When Zn4MgS5 [R3m] is calculated with PET-OMat-S (machine-learned potential), the bulk modulus is 66 GPa.

When Ru3CoHf2Si4 [C222] is calculated with PET-OMat-S (machine-learned potential), the bulk modulus is 192 GPa.

We ran PET-OMat-S (machine-learned potential) on Fe [Fm-3m] and found that its bulk modulus is 108 GPa. Experiment gives Fe (Im-3m) a bulk modulus of 169.8 GPa (293 K, soft iron).

When zinc-blende SiGe [F-43m] is calculated with r2SCAN, the bulk modulus is 85 GPa.